DFT results

We ran PBEsol on Nb2Mo3WCr2N4 [I4mm] and found that its formation energy is -0.60 eV per atom.
We ran HSE06 on RhIrLa2B2N2 [P-4m2] (remark: doubtful: it includes the strain energy of another functional's geometry) and found that its formation energy is -1.23 eV per atom.
We ran HSE06 on Pt8Pd [I4/mmm] (remark: doubtful: it includes the strain energy of another functional's geometry) and found that its formation energy is -0.01 eV per atom.
We ran HSE06 on the Ce-Sn compound CeSn [P6_3/mmc] (remark: doubtful: it includes the strain energy of another functional's geometry) and found that its formation energy is -0.36 eV per atom.
We ran HSE06 on ordered K0.75Na0.25CuS [C2/m] and found that its formation energy is -0.81 eV per atom.
We ran HSE06 on InBaTeO6 [P312] (remark: doubtful: it includes the strain energy of another functional's geometry) and found that its formation energy is -1.45 eV per atom.
When cobalt nickel arsenide (Co2Ni3As2) [Ibam] is calculated with HSE06 (remark: doubtful: it includes the strain energy of another functional's geometry), the formation energy is -0.02 eV per atom.
When the Zr-Ni-Cu-Al compound ZrNiCuAl [P-6m2] is calculated with r2SCAN, the formation energy is -0.52 eV per atom.